Simulation summary

[r²SCAN] InGaZnO4 (amorphous, quench rate = 3 K/ps), In atom (with a share of the trapped electrons; neighbours O at 2.10, 2.21, 2.22 and 2.24 Å; nearest metal In at 2.80 Å; 4.08 Å from the defect) at interstitial H (charge -1; as a hydroxyl; nearest metals Ga at 2.4 Å, Ga at 2.5 Å, Zn at 2.5 Å, Ga at 2.6 Å and In at 2.7 Å) (remark: not checked against measurements; a learned potential made the glass; metals trap two of the electrons, and in HSE06 such forms are almost never as stable as charge +1; includes a lasting rearrangement of the glass; without the cell's charged background, about 0.2 eV higher per unit of positive charge; with the core hole its sign may differ): initial-state In 1s binding energy relative to the average for indium in the defect-free film = 0.39 eV, initial-state indium 1s core-electron binding energy minus that of the same atom without the defect = 0.14 eV
[r2SCAN+rVV10] amorphous SiO2 with 4.1 OH per nm², reaction BuCCH → C6H10(HO)* (in which the surface's Si-O bond parts, with what it took from the surface in brackets; BuCCH = 1-hexyne), 1.45 nm² cell (remark: one patch of a glass that a learned potential made; the slab has a lower form): QTAIM charge of the reacting Si atom at the transition state = 3.29 e, QTAIM charge of the reacting O atom at the transition state = -1.33 e